First-principles data

Crystal	Space group	Functional	Result
HgNpO$_{2}$(TeO$_{3}$)$_{2}$	C2/m, no. 12	r2SCAN+rVV10	electrons per atom (filled shells, Hg 5d) 9.8; band centre from the valence band top (filled shells, Hg 5d) -5.73 eV; electrons per atom (filled shells, Np 6d) 1.7; band centre from the valence band top (filled shells, Np 6d) -4.21 eV; electrons per atom (filled shells, Np 5f) 3.7; band centre from the valence band top (filled shells, Np 5f) -1.79 eV
RhPdCu$_{6}$	P4/mmm, no. 123	DFT-r2SCAN	electrons per atom (filled shells, Rh 4d) 8.7; band centre from the Fermi level (filled shells, Rh 4d) -2.10 eV; electrons per atom (filled shells, Pd 4d) 9.5; band centre from the Fermi level (filled shells, Pd 4d) -2.97 eV; electrons per atom (filled shells, Cu 3d) 9.8; band centre from the Fermi level (filled shells, Cu 3d) -2.54 eV
Ca$_{2}$CrF$_{6}$	P4$_{2}$/mnm, no. 136	r2SCAN+U	electrons per atom (filled shells, Cr 3d) 4.3; band centre from the valence band top (filled shells, Cr 3d) -1.83 eV; electrons per atom (filled shells, F 2p) 5.8; band centre from the valence band top (filled shells, F 2p) -6.07 eV
C$_{15}$H$_{10}$N$_{2}$O	P$\bar{1}$, no. 2	r2SCAN+rVV10	electrons per atom (filled shells, N 2p) 3.5; band centre from the valence band top (filled shells, N 2p) -3.10 eV
Ca$_{2}$Ir$_{4}$GaP$_{3}$	P$\bar{4}$m2, no. 115	DFT-r2SCAN	electrons per atom (filled shells, P 3p) 3.6; band centre from the Fermi level (filled shells, P 3p) -5.35 eV
Pd$_{12}$PtSb$_{3}$	P4/mmm, no. 123	DFT-r2SCAN	electrons per atom (filled shells, Sb 5p) 3.0; band centre from the Fermi level (filled shells, Sb 5p) -4.89 eV
HfNi$_{4}$Al$_{8}$	I4/mmm, no. 139	DFT-r2SCAN	electrons per atom (filled shells, Hf 5d) 3.3; band centre from the Fermi level (filled shells, Hf 5d) -2.56 eV; electrons per atom (filled shells, Ni 3d) 8.9; band centre from the Fermi level (filled shells, Ni 3d) -2.51 eV; electrons per atom (filled shells, Al 3p) 2.3; band centre from the Fermi level (filled shells, Al 3p) -4.33 eV
KHgSbTe$_{3}$	Cmc2$_{1}$, no. 36	r2SCAN+rVV10	electrons per atom (filled shells, K 3p) 6.0; band centre from the valence band top (filled shells, K 3p) -14.42 eV; electrons per atom (filled shells, Hg 5d) 10; band centre from the valence band top (filled shells, Hg 5d) -7.17 eV; electrons per atom (filled shells, Sb 5s) 1.9; band centre from the valence band top (filled shells, Sb 5s) -8.82 eV